compound, space group, functional, result
Mn8TaSi7N16, I-4, r2SCAN, heat of formation -1.0 eV/atom
(110) Ag2MgGeS4 surface, I-4, r2SCAN+rVV10, E_surf 0.8 J/m^2